Calculated properties

formula & symmetry & case & functional & remark & result \\
\hline
cluster of 5 aluminum atoms on an octahedrally coordinated (1T) HfS2 monolayer & - & most stable three-dimensional or standing geometry & r²SCAN+rVV10 & - & shortest Al-Al distance in the cluster 2.50 Å; shortest adsorbate–S(surface) distance 2.30 Å; net Bader charge of the cluster 3.64 e; m_s of the cluster (Hirshfeld, net) 0.6 μB; cluster–support adhesion energy, E_adh (gas-phase cluster fixed in the adsorbed geometry as reference, positive for binding) 4.32 eV \\
amorphous gallium-zinc oxide (1:1 Ga:Zn) & - & Ga atom (bonded to 4 O; 3.44 Å from the defect) at an O vacancy (charge 0; the missing O was bonded to 1 Ga and 2 Zn; nearest metals Zn at 1.4 Å, Ga at 1.7 Å, Zn at 1.9 Å, Ga at 3.1 Å and Ga at 3.4 Å) & r²SCAN & such values missed their lab check; a learned potential made the glass & ⁷¹Ga C_Q 9.1 MHz; quadrupole asymmetry parameter η 0.24 \\
monoclinic zirconia & - & complex of zirconium-site yttrium and oxygen-site chlorine (Y(Zr)–Cl(O)), charge 0, on the O site with 3 Zr at 2.05 to 2.16 Å, atom: Zr with 6 O at 2.05 to 2.28 Å and 1 Cl at 2.44 Å, 2.4 Å from the defect & HSE06 ΔSCF on r²SCAN geometries & such values missed their lab check, which had only other elements & binding-energy shift of the Zr 3d photoemission peak from its position in the defect-free material 0.04 eV \\
amorphous In-Ga-Zn-O (In:Ga:Zn = 3:1:2) & - & In atom (bonded to 5 O; 3.68 Å from the defect) at an O vacancy (charge +2; the missing O was bonded to 2 In, 1 Ga and 1 Zn; nearest metals In at 2.0 Å, Ga at 2.1 Å, In at 2.6 Å, Zn at 2.8 Å and Zn at 3.2 Å) & HSE06 on r²SCAN geometries & such values missed their lab check, which had only other elements; a learned potential made the glass; includes a lasting rearrangement of the glass & C_Q(¹¹⁵In) 207 MHz \\
amorphous InGaZnO4 with no adsorbates or capping groups & - & etch step COF2(g) → COF (on 1 Ga and 1 O) + F (on 2 Zn), with the surface's O-Ga and In-O formed (COF2 breaking its C-F bond), 1.16 nm² surface cell & r²SCAN+rVV10 & not checked against measurements; one patch of a glass that a learned potential made & product energy minus the sum of the isolated reactant energies -1.94 eV \\
dissociation of adsorbed SiIN(CH3)2 into adsorbed SiN(CH3)2 and I on the Si/Ti-terminated Ti5Si3(0001) surface & - & - & r²SCAN+rVV10//rev-vdW-DF2 & the same calculation in rev-vdW-DF2 missed its lab check; run without spin, with rev-vdW-DF2's change with spin added; the program warned about an electronic state & activation energy from the adsorbed reactant 1.08 eV \\
CuBr(110) & - & reaction Cu* + Br* + CO(g) → Cu vacancy + CuBr(CO)(g) at a top Cu atom (originally bonded to 3 Br), 1.78 nm² surface cell & RPBE//r²SCAN+rVV10 & not checked against measurements; the whole slab distorted, so it may not be the real surface & total reaction energy per atom removed -0.33 eV \\
free-standing (101) slab of tetragonal (P42/nmc) ZrO2 with 6 cation layers & - & 3.6 × 3.6 × 5.2 Å cell setting, adsorbate-free, 2 Zr-site Sm dopant(s) and 1 vacant O site(s) per 45 Å² cell, dopants at mid-thickness & LDA on r²SCAN+rVV10 geometries & not checked against measurements; the doped film is only metastable & solution energy of samarium for host + bixbyite Sm2O3 → Sm-doped host + monoclinic ZrO2 -0.261 eV per Sm; magnitude of the doping-induced change in the vacuum-level step 0.06 eV \\
Al(CH3CH(CH2)CH3)3I* ⟶ Al(CH3CH(CH2)CH3)3* + I* over Al/Cu-terminated η2-CuAl(001) (cell axes b < c < a) & - & - & r²SCAN+rVV10//rev-vdW-DF2 & the same calculation in rev-vdW-DF2 missed its lab check & activation energy from the adsorbed reactant 0.35 eV \\
zinc blende gallium arsenide & F-43m & complex of arsenic-site sulfur and arsenic-site nitrogen (S(As)–N(As)), charge 0, spin 1/2, about Cs symmetry, nucleus: Ga with 1 S at 2.42 Å and 3 As at 2.44 to 2.45 Å, 4.46 Å from the atom with the most spin & DD-PBE0 on HSE06 geometries & this charge is never the stable one; probably depends on the cell's size; rough, as it's sensitive to the k-mesh; the isotropic part lacks core polarization & A_iso(⁶⁹Ga) 176 MHz; axial hyperfine coupling constant b of ⁶⁹Ga (with A∥ = a + 2b) 4.91 MHz \\
baddeleyite-type hafnium oxide & - & complex of the lithium interstitial and oxygen-site carbon (Li(i)–C(O)), charge -1, on the O site with 4 Hf at 2.14 to 2.25 Å, atom: Hf with 6 O at 2.11 to 2.31 Å, 1 C at 2.13 Å and 1 Li at 2.40 Å, 2.1 Å from the defect & r²SCAN & - & ground-state Bader charge of Hf 2.46 e; Bader charge difference Δq of Hf (defective minus pristine crystal) -0.19 e \\
O-doped GaAlAs2 (P-4m2, 3.12% of As sites substituted, 6.8×10²⁰ cm⁻³) & - & chemically ordered alloy, supercell of neutral dopants, lattice constants from undoped r2SCAN, m dopant site, SOC not included & LAK on r²SCAN geometries & not checked against measurements; another form is close in energy, and other methods may prefer it & host-core-aligned shift of the valence band maximum (VBM) with doping -0.071 eV; band-unfolding weight of the VBM state 89 %; projection of the VBM state onto O 1.0 %; spin splitting at the top of the valence band (E_minority − E_majority) 0.016 eV; dopant-induced CB edge shift (host-core reference) -0.016 eV; retained spectral weight at the conduction band minimum (CBM) 73 % \\
vanadium nitride (VN) & P-6m2 & manganese diffusion by exchange with a vacancy, N-site substitutional–vacancy pair, vacancy also on the N site & r²SCAN & not checked against measurements; a lower path may be missing; activation energies built on it missed their lab check & migration energy in the (001) plane 3.33 eV; upper bound on the migration barrier for three-dimensional diffusion 4.11 eV; energy of the highest solute–vacancy exchange transition state above the lowest-energy solute–vacancy pair 1.69 eV \\
HNMe2 adsorbed on α-cristobalite SiO2(101) with 4.9 Cl per nm² & - & adsorbed without dissociation, 0.61/nm² & r²SCAN+rVV10 & - & E_def(surface) 0.04 eV; molecular deformation energy on adsorption 0.00 eV; ΔE_int of the deformed adsorbate and slab -0.38 eV; nonlocal dispersion component of E_ads -0.23 eV \\
clean, stepped (001) surface of silicon (2×1, SB steps, rebonded edge) & - & reaction Ge2H6(g) → Ge2H5* + H* (dissociative adsorption) at the two atoms of the upper terrace's last dimer (bare Si and bare Si), 4.73 nm² surface cell & rev-vdW-DF2//r²SCAN+rVV10 & not checked against measurements; the steps were kept buckled, though a level form with spins is lower in some methods & adsorption energy before reaction, E(adsorbed) − E(separated) -0.71 eV; reaction energy with the separated reactants as the zero of energy, to the product -2.24 eV \\
A-type lanthanum oxide & - & complex of an oxygen vacancy and lanthanum-site aluminum (V(O)–Al(La)), charge -2, spin 1, on the O site with 4 La at a mean 2.39 Å, about C1 symmetry, nucleus: Al with 3 O at 1.83 to 1.86 Å, part of the defect, 3.91 Å from the atom with the most spin & DD-PBE0 on HSE06 geometries & the ground state is unsure; probably depends on the cell's size; the isotropic part lacks core polarization & ²⁷Al Fermi contact coupling A_iso 4.89 MHz; b(²⁷Al) = (A_∥ − A_iso)/2 -0.28 MHz \\